[r2SCAN with semicore states] low-density a-InGaZnO4 (ρ = 5.24 g/cm³), Zn atom (bonded to 4 O at 1.91 to 2.02 Å) (the higher in coupling of 2 such), undefected host, quenched structure no. 7 (remark: such values missed their lab check; a learned potential made the glass): quadrupole coupling C_Q of ⁶⁷Zn = 15.8 MHz